We ran TASK on an O vacancy near the interface of nitrided SiO2 on the polar faces of 4H-SiC (4.3 Å into the amorphous SiO2 from interface 2, the C face, (000-1), of 4H-SiC against nitrided SiO2, at a site bonded to 2 Si) (remark: one site in one model; one charge is only metastable; the same calculation in HSE06 missed its lab check) and found that its +1/0 CTL referenced to the 4H-SiC VBM is -0.74 eV.